Task: estimate the RPBE on rescaled PBEsol geometries result for a free-standing 0.68 nm thick (111) film of Pt in Fm-3m (3 atomic layers, with 7.5 O atoms/nm² adsorbed in an ordered layer on the top face, 300 K, current along [1-21]) (remark: not checked against measurements).
Answer: ballistic-limit G/W 8.64 G₀/nm, ballistic conductance per unit area 0.969 ×10¹⁵ S/m², ratio of ballistic conductance per cross-sectional area to that of the bulk 0.475, conductivity ratio σ/σ_bulk assuming equal, constant relaxation times 0.330 and fraction of the adsorbate-free film's ballistic conductance along the same lattice direction 0.565

Task: estimate the PBEsol on r2SCAN+rVV10 geometries result for a free-standing (011) film of 4 cation layers cut from polar orthorhombic (Pca21) Hf0.5Zr0.5O2 (polar axis c, Hf and Zr in alternate planes, with 1 × (OH⁻ added on the positive face and H⁺ added on the negative face) per 37 Å² cell) (remark: not checked against measurements; the bare film is only metastable).
Answer: reaction energy ΔE per +/− charge pair deposited on the surfaces of the adsorbate-free slab, with H2O as reactant (negative if downhill) -3.162 eV

Task: estimate the r2SCAN result for P_N–F_N in hexagonal GaN (charge +2, Cs symmetry, local vibrational mode: the 4th highest of 4, in a phonon gap) (remark: its lab check passed, but had no case like this).
Answer: ω_harm 451 cm^-1

Q: What does r2SCAN on r2SCAN+rVV10 geometries give for an O atom (bonded to H and C, and to Hf of the surface; donating an H bond to F) of intact adsorbed EtOH on amorphous HfO2 surface with F at an areal density of 6.7 atoms/nm² (surface coverage 0.84 nm⁻²) (remark: one small patch, and a learned potential made the glass; the surface is metastable, as it has a lower form; a bond of the surface opens)?
A: The O Bader charge (ground state) is -1.24 e, the q_Bader(O) with the core hole (hole charge included) is -0.74 e and the increase in the adsorbate's Bader electron population with the core hole (an overestimate of the charge transfer) is 0.16.

Task: estimate the DD-PBE0 on HSE06 geometries result for La_Al–F_O in alpha-Al2O3 (spin-1/2 center with charge 0 and roughly C1 symmetry) (remark: this charge is never the stable one).
Answer: total aluminum spin population 0.42 electrons, total fluorine spin population 0.13 electrons, total lanthanum spin population 0.19 electrons and total oxygen spin population 0.27 electrons

Task: estimate the HSE06 on r2SCAN geometries result for an O atom (bonded to 3 Ga; 2.63 Å from the defect) at an O vacancy holding one H (charge -1; as H on metal; the missing O was bonded to 2 Ga and 1 Zn; nearest metals Ga at 1.2 Å, Ga at 1.7 Å, Zn at 2.7 Å, Ga at 3.5 Å and Zn at 3.6 Å) in gallium zinc oxide (amorphous, 1 Ga per 1 Zn) (remark: such values missed their lab check; a learned potential made the glass; metals trap two of the electrons).
Answer: C_Q(¹⁷O) 5.44 MHz

Task: estimate the LAK on r2SCAN geometries result for a Ga atom (neighbours O at 1.78, 1.80, 1.88 and 2.01 Å; nearest metal Ga at 2.80 Å; 2.1 Å from the defect) at an O vacancy (charge +1; the missing O was bonded to 3 Ga; nearest metals Ga at 2.1 Å, Ga at 2.5 Å, Ga at 2.6 Å, Zn at 2.7 Å and Ga at 3.5 Å) in amorphous In-Ga-Zn oxide (In:Ga:Zn = 1:3:2) (remark: not checked against measurements; a learned potential made the glass; the isotropic part lacks core polarization; this form is never the stable one in HSE06).
Answer: isotropic component of the ⁶⁹Ga hyperfine coupling tensor 94.0 MHz, principal hyperfine parameter Aii(⁶⁹Ga), smallest by absolute value 89.0 MHz, ⁶⁹Ga HFC tensor principal value of intermediate magnitude 90.0 MHz and largest-magnitude principal value of the ⁶⁹Ga hyperfine tensor 103 MHz

Q: What does HSE06 give for O_i near the a-HfO2/a-InGaZn4O7 interface (0.5 Å inside a-InGaZn4O7 from interface 1, coordinated by 2 O (q = +2) or by 2 Hf and 1 Zn (q = -2)) (remark: one site in one model; the defect moves or rebonds away from this site; its depth differs with its charge; this method missed its lab check)?
A: The effective correlation energy U for defect charge q = +1 is -1.23 eV and the effective correlation energy U for defect charge q = 0 is 1.79 eV.

Q: What does r2SCAN on r2SCAN+rVV10 geometries give for the reaction In-O + H2S → In-SH + H-O of one molecule with one In-O bond in In2O3 glass (min. found across such bonds) (remark: the same calculation in r2SCAN+rVV10 missed its lab check on reaction energies; a learned potential made the glass; the search is unsure in glasses with a metal; includes a lasting rearrangement of the glass)?
A: The ΔE_rxn (vs. free molecule + empty glass, negative = favourable) is 1.30 eV.

Task: estimate the LAK on r2SCAN geometries result for an In atom (bonded to 5 O; to 6 O without the defect; 2.92 Å from the defect) at two interstitial H from a split H2 (charge 0; as one H on metal and a hydroxyl; the metals nearest to either H are In at 1.9 Å, In at 2.4 Å, Ga at 2.4 Å, In at 2.5 Å and In at 2.9 Å) in amorphous In-Ga oxide (In:Ga = 3:1) (remark: such values missed their lab check, which had only other elements; a learned potential made the glass).
Answer: ¹¹⁵In quadrupolar coupling constant C_Q 227 MHz

Task: estimate the r2SCAN result for a free-standing 0.87 nm thick (111) film of TiSi2 in Fddd (with a the shortest axis and c the longest, 14 atomic layers, both faces Si-terminated and cut 0.28 Å above the next Si layer, with 4.4 N atoms/nm² adsorbed in an ordered layer on the top face, 300 K, current along [1-10], by projection on atomic spheres).
Answer: layer-resolved ballistic conductance fraction (layer 12 from the top, Si plane) 3.3 %, layer-resolved ballistic conductance fraction (layer 13 from the top, Si plane) 5.0 % and layer-resolved ballistic conductance fraction (layer 14 from the top, Si plane) 3.4 %

Task: estimate the r2SCAN + T-matrix and Boltzmann transport result for interstitial Cl in zinc-blende BP in F-43m (charge +1, no free-carrier scattering, 1e20 defects/cm³) (remark: this method missed its lab check on dopants that give free carriers).
Answer: κph at T = 200 K 298 W/(m K), κph at T = 400 K 147 W/(m K) and κph at T = 600 K 106 W/(m K)

Task: estimate the r2SCAN+rVV10 result for a ferroelectric Pca2_1 Hf0.5Zr0.5O2(111) film sandwiched between Re(0001) electrodes under short-circuit conditions (6 cation planes thick, ordered alloy, hcp Re strained to fit the film, abrupt single-domain model, polarization counted from cubic fluorite, planes counted from the interface that the polarization points away from) (remark: not checked against measurements).
Answer: average Bader charge of the cations in cation plane 1 2.57 e, average Bader charge of the cations in cation plane 2 2.67 e, average Bader charge of the cations in cation plane 3 2.67 e, average Bader charge of the cations in cation plane 4 2.67 e, average Bader charge of the cations in cation plane 5 2.67 e and average Bader charge of the cations in cation plane 6 2.52 e

Q: What does r2SCAN give for v_Ga–Si_Ga in zinc-blende GaAs in F-43m, no. 216 (charge 0, Cs symmetry, local vibrational mode: the highest of 3) (remark: the ground state's spin is unsure)?
A: The ω_harm is 375 cm^-1, the harmonic mode frequency ω (64-site supercell, Brillouin zone sampled at one point) is 373 cm^-1 and the harmonic frequency with the defect's ²⁸Si replaced by ³⁰Si is 365 cm^-1.

Task: estimate the HSE06+D3(BJ) result for interstitial H near the interface of amorphous Al2O3 on monolayer WSe2 (0.4 Å into the monolayer WSe2 from interface 2, bonded to 1 O at charge +1, bonded to 1 Al at charge -1) (remark: one site in one model; a charge may be bound only by the small cell).
Answer: net spin magnetic moment in charge state 0 1 μB, minimum bond length at the H atom (H–Se bond), charge state 0 1.537 Å, IAO charge of the H atom, charge state 0 0.01 e and highest Hirshfeld atomic spin density, on W, q = 0 0.61 μB

Task: estimate the r2SCAN result for Cl on S's site next to P on S's site in 2H-MoS2 in P63/mmc (2H polytype, at the measured lattice, charge 0, atom: Cl with 3 Mo at 2.46 Å, part of the defect).
Answer: net Bader charge on Cl in the ground state -0.51 e